DFT results

Q: What does ωB97M-V//ωB97X-D3(BJ) give for the gas-phase EI fragmentation MgI(OH) + e⁻ → [Mg(OH)]⁺ + I + 2e⁻ (remark: not checked against measurements)?
A: The 0 K thermochemical threshold energy is 10.79 eV.

Q: What does PBE0-D3(BJ)//ωB97X-D3(BJ) give for the gas-phase dissociative ionization e⁻ + MeNH2 → NHMe + H⁺ + 2 e⁻ (parent molecule: methylamine)?
A: The 0 K thermochemical threshold energy is 17.68 eV.

Q: What does r2SCAN-D4//ωB97X-D3(BJ) give for the gas-phase electron-impact dissociative ionization P(OH)$_3$ + e⁻ → OH⁺ + P(OH)$_2$ + 2e⁻ (remark: not checked against measurements)?
A: The 0 K thermochemical threshold energy is 17.31 eV.

Q: What does B2GP-PLYP-D3(BJ)//ωB97X-D3(BJ) give for ion-pair dissociation of gaseous SbCl into Sb⁺ and Cl⁻ by electron impact (remark: not checked against measurements; an atom's spin-orbit lowering may be too small)?
A: The 0 K thermochemical threshold energy is 8.18 eV.

Q: What does PBE0-D3(BJ)//ωB97X-D3(BJ) give for the gas-phase dissociative electron attachment e⁻ + AlHMe → AlMe + H⁻ (remark: not checked against measurements)?
A: The 0 K thermochemical threshold energy is 1.42 eV.

Q: What does PBE0-D3(BJ)//ωB97X-D3(BJ) give for the gas-phase dissociative ionization e⁻ + C2F5Br → C2F5 + Br⁺ + 2 e⁻ (parent molecule: bromopentafluoroethane)?
A: The 0 K thermochemical threshold energy is 14.57 eV.

Task: estimate the r2SCAN-D4//ωB97X-D3(BJ) result for the gas-phase dissociative ionization e⁻ + SiHEt → SiH + C2H5⁺ + 2 e⁻ (remark: not checked against measurements).
Answer: 0 K thermochemical threshold energy 11.02 eV

Q: What does ωB97M-V//ωB97X-D3(BJ) give for the gas-phase ion-pair formation e⁻ + EtCOOH → CH2C(O)OH⁻ + CH3⁺ + e⁻ (parent molecule: propionic acid) (remark: not checked against measurements)?
A: The 0 K thermochemical threshold energy is 11.68 eV.

Task: estimate the r2SCAN-D4//ωB97X-D3(BJ) result for the electron-induced dipolar dissociation of gaseous TiFCl$_3$ into Cl⁻ and TiFCl$_2$⁺ (remark: not checked against measurements).
Answer: 0 K thermochemical threshold energy 9.44 eV

Q: What does ωB97M-V//ωB97X-D3(BJ) give for the gas-phase ion-pair formation e⁻ + AlHCl → AlCl⁺ + H⁻ + e⁻ (remark: not checked against measurements)?
A: The 0 K thermochemical threshold energy is 9.86 eV.

Task: estimate the B2GP-PLYP-D3(BJ)//ωB97X-D3(BJ) result for dissociative electron attachment to gas-phase MoH(CO)5 yielding Mo(CO)5⁻ + H (remark: not checked against measurements).
Answer: 0 K thermochemical threshold energy -0.59 eV

Q: What does B2GP-PLYP-D3(BJ)//ωB97X-D3(BJ) give for the reaction Fe(C$_4$H$_6$)(CO)$_3$(g) + e⁻ → Fe(C$_4$H$_6$)(CO)$_2$⁺(g) + CO(g) + 2e⁻ (ligand: butadiene) (remark: not checked against measurements; the double hybrid and the other functionals disagree; a ground state's spin is unsure)?
A: The 0 K thermochemical threshold energy is 9.82 eV.

Q: What does CCSD(T)//ωB97X-D3(BJ) give for dissociative electron attachment to gas-phase NHCl yielding Cl⁻ and NH (remark: not checked against measurements)?
A: The 0 K thermochemical threshold energy is -0.95 eV.

Q: What does B2GP-PLYP-D3(BJ)//ωB97X-D3(BJ) give for gas-phase negative ion formation via e⁻ + SbCl$_2$Br → SbCl$_2$⁻ + Br (remark: not checked against measurements; a ground state's spin is unsure)?
A: The 0 K thermochemical threshold energy is 0.97 eV.

Q: What does B2GP-PLYP-D3(BJ)//ωB97X-D3(BJ) give for the dissociative (e,2e) reaction of gas-phase SiFCl leading to neutral SiF and the Cl⁺ ion (remark: not checked against measurements)?
A: The 0 K thermochemical threshold energy is 17.46 eV.

Q: What does CCSD(T)//ωB97X-D3(BJ) give for TaO(g) + e⁻ → Ta⁻(g) + O(g) (remark: not checked against measurements; some of this molecule's thresholds have a large triples correction; includes a large, rough spin-orbit shift; an atom's spin-orbit lowering may be too small)?
A: The 0 K thermochemical threshold energy is 8.01 eV.

Task: estimate the PBE0-D3(BJ)//ωB97X-D3(BJ) result for the gas-phase negative-ion formation process CaCl + e⁻ → Cl⁻ + Ca (remark: not checked against measurements).
Answer: 0 K thermochemical threshold energy 0.77 eV

Q: What does ωB97M-V//ωB97X-D3(BJ) give for dissociative electron attachment to gas-phase MoSF$_2$ yielding F⁻ and MoSF (remark: not checked against measurements)?
A: The 0 K thermochemical threshold energy is 1.99 eV.

Task: estimate the ωB97M-V//ωB97X-D3(BJ) result for the electron-induced dipolar dissociation of gaseous SiF$_2$ClBr into F⁻ and SiFClBr⁺ (remark: not checked against measurements).
Answer: 0 K thermochemical threshold energy 11.31 eV

Q: What does CCSD(T)//ωB97X-D3(BJ) give for the gas-phase ion-pair formation e⁻ + CH3CF2CH3 → CH3CF2⁺ + CH3⁻ + e⁻ (parent molecule: 2,2-difluoropropane) (remark: not checked against measurements)?
A: The 0 K thermochemical threshold energy is 11.79 eV.

Q: What does ωB97M-V//ωB97X-D3(BJ) give for the gas-phase dissociative ionization e⁻ + AlMe(hfac) → Al(hfac) + CH3⁺ + 2 e⁻ (hfac: hexafluoroacetylacetonato) (remark: not checked against measurements)?
A: The 0 K thermochemical threshold energy is 12.73 eV.

Task: estimate the B2GP-PLYP-D3(BJ)//ωB97X-D3(BJ) result for the gas-phase dissociative ionization e⁻ + C2F5CH=CH2 → CH2CHCF2⁺ + CF3 + 2 e⁻ (parent molecule: 3,3,4,4,4-pentafluoro-1-butene) (remark: this method's mean absolute error is over its lab check's limit).
Answer: 0 K thermochemical threshold energy 11.13 eV

Q: What does PBE0-D3(BJ)//ωB97X-D3(BJ) give for the gas-phase ion-pair formation e⁻ + VO(OMe) → V(OMe)⁺ + O⁻ + e⁻ (remark: not checked against measurements)?
A: The 0 K thermochemical threshold energy is 11.31 eV.

Q: What does r2SCAN-D4//ωB97X-D3(BJ) give for the gas-phase ion-pair formation e⁻ + GaMe(NMe2)2 → Ga(NMe2)2⁺ + CH3⁻ + e⁻ (remark: not checked against measurements)?
A: The 0 K thermochemical threshold energy is 9.44 eV.

Q: What does r2SCAN-D4//ωB97X-D3(BJ) give for the gas-phase ion-pair formation e⁻ + SnH(NMe2) → SnH⁺ + NMe2⁻ + e⁻ (remark: not checked against measurements)?
A: The 0 K thermochemical threshold energy is 9.62 eV.

Q: What does PBE0-D3(BJ)//ωB97X-D3(BJ) give for the gas-phase dissociative electron attachment e⁻ + AlH → Al + H⁻ (remark: not checked against measurements)?
A: The 0 K thermochemical threshold energy is 2.30 eV.

Task: estimate the ωB97M-V//ωB97X-D3(BJ) result for the gas-phase dissociative electron attachment e⁻ + Sn(tBu)(NMe2)3 → Sn(tBu)(NMe2)2 + NMe2⁻ (remark: not checked against measurements).
Answer: 0 K thermochemical threshold energy 2.02 eV

Q: What does r2SCAN-D4//ωB97X-D3(BJ) give for the gas-phase dissociative ionization e⁻ + InH(NH2)2 → In(NH2)2 + H⁺ + 2 e⁻ (remark: not checked against measurements)?
A: The 0 K thermochemical threshold energy is 16.47 eV.

Task: estimate the ωB97M-V//ωB97X-D3(BJ) result for the electron-induced dipolar dissociation of gaseous OsF$_2$ into F⁻ and OsF⁺ (remark: not checked against measurements).
Answer: 0 K thermochemical threshold energy 10.75 eV

Q: What does r2SCAN-D4//ωB97X-D3(BJ) give for the gas-phase dissociative ionization e⁻ + HfCl4(NMe3) → HfCl3(NMe3) + Cl⁺ + 2 e⁻ (remark: not checked against measurements)?
A: The 0 K thermochemical threshold energy is 18.13 eV.

Task: estimate the r2SCAN-D4//ωB97X-D3(BJ) result for dissociative electron attachment to gas-phase GeCl(NH$_2$)$_3$ yielding Cl⁻ and Ge(NH$_2$)$_3$ (remark: not checked against measurements).
Answer: 0 K thermochemical threshold energy 0.57 eV

Q: What does ωB97M-V//ωB97X-D3(BJ) give for the gas-phase dissociative ionization e⁻ + BMe(NMe2) → B(NMe2) + CH3⁺ + 2 e⁻ (remark: not checked against measurements)?
A: The 0 K thermochemical threshold energy is 12.55 eV.